First-principles data

homogeneous gas-phase protolytic reaction between NiHCl and H2 producing NiH2 and HCl by ωB97X-D3(BJ) → Ni–Cl bond distance (reacting bond, first reactant) 2.12 Å, BO_Mayer(Ni–Cl) of the reacting bond in reactant 1 0.98, Hirshfeld charge of Ni in the first reactant 0.42 e, H–H distance of the second reactant's reacting bond 0.76 Å, Mayer bond order for the H-H bond of the second reactant that undergoes reaction 1.00
product-side complex on the gas-phase ligand-exchange pathway from NiCl2 + AlH(CH3)2 to NiHCl + Al(CH3)2Cl, triplet state by ωB97X-D3(BJ) → r(Ni–Cl) of the scissile bond 2.27 Å, Mayer bond order of the Ni–Cl bond broken in the reaction 0.58, r(Al–H) of the scissile bond 4.32 Å, Mayer bond order of the Al–H bond broken in the reaction 0.00, Ni–H distance (bond formed in the reaction) 1.52 Å, Mayer bond order of the Ni–H bond formed in the reaction 0.98